Simulation summary

Compound & Symmetry & System & Theory & Remark & Result \\
\hline
B2 CoAl(110) & - & film thickness 18.1 Å & PW91 & doubtful: it includes the strain energy of another functional's geometry & γ_surf 2.08 J/m2 \\
Si₃Ge₂Sn & P3m1 & - & HSEsol & - & computed largest spacing between adjacent energy levels near the Fermi level 0.615 eV; computed occupied-unoccupied gap 0.615 eV \\